The point defect W_i in Al7 Ga1 N8 (space group #8) (atomically ordered alloy) was studied in DD-RSH-CAM, where its nearest-neighbour distance dNN of W (neighbour: N), charge 0 equals 2.20 Å and its nearest-neighbour distance dNN of W (neighbour: N), charge -2 equals 2.26 Å.